{"formula": "amorphous In-Ga-Zn-O (In:Ga:Zn = 5:1:6)", "case": "O atom (neighbours In at 2.20 Å (which has 5 O), In at 2.21 Å (5 O), In at 2.30 Å (5 O), In at 2.37 Å (5 O); 2.26 Å from the defect) at an O vacancy holding one H (charge +1; as H on metal; the missing O was bonded to 4 In; nearest metals In at 1.9 Å, In at 2.3 Å, In at 2.3 Å, In at 2.4 Å and In at 3.8 Å)", "xc": "LAK on r2SCAN geometries", "remark": "such values missed their lab check; a learned potential made the glass", "NQCC C_Q for ¹⁷O [MHz]": 2.09, "asymmetry parameter η of the electric field gradient tensor": 0.53}
{"formula": "non-polar orthorhombic (Pbcn) HfO2 with Al on 6.25% of the cation sites and compensating vacancies on 1.56% of the O sites, with the dopants filling adjacent cation planes in turn, normal to the polar phase's b axis", "case": "Hf30Al2O63 periodic cell, no epitaxial constraint, relaxed lattice", "xc": "r2SCAN+rVV10", "effective coordination of Al atoms": 5.3, "mean bond distance of Al to its bonded neighbours [Å]": 1.907, "effective coordination of Hf atoms": 5.8, "mean bond distance of Hf to its bonded neighbours [Å]": 2.076, "effective coordination of O atoms": 2.9, "mean bond distance of O to its bonded neighbours [Å]": 2.064}